corundum (Al₂O₃), oxygen-site carbon next to aluminum-site zinc (C_O–Zn_Al), charge -1, spin 1, about C1 symmetry, nucleus: Al with 5 O at 1.86 to 1.99 Å and 1 C at 1.94 Å, 1.94 Å from the atom with the most spin
functional: DD-PBE0 on HSE06 geometries
²⁷Al quadrupolar coupling constant: -9.29 MHz
Voronoi spin population of the atom: 0.053 electrons

2H-AlN, aluminum-site silicon next to aluminum-site zirconium (Si_Al–Zr_Al), charge +1, spin 1/2, about C1 symmetry, nucleus: Al with 4 N at 1.86 to 1.95 Å, 3.27 Å from the atom with the most spin
functional: PBEsol on HSE06 geometries
remark: the sign means little, as η is near 1
²⁷Al quadrupolar coupling constant: 4.16 MHz